Simulation summary

Calculations on Cr₂Pd₄Au₃ intermetallic (#12) with r2SCAN yield a logarithmic derivative of the magnetic moment with respect to volume of 0.47 and an inverse volume compressibility of 156 GPa.
With r2SCAN+rVV10, we obtain for strontium copper arsenide (Sr₂CuAs₂) (#12) a Sr 4d PDOS at EF (states/eV/Sr atom) of 0.054, a Cu 3d PDOS at EF (states/eV/Cu atom) of 0.004, an As 4s PDOS at EF (states/eV/As atom) of 0.001 and an As 4p PDOS at EF (states/eV/As atom) of 0.019.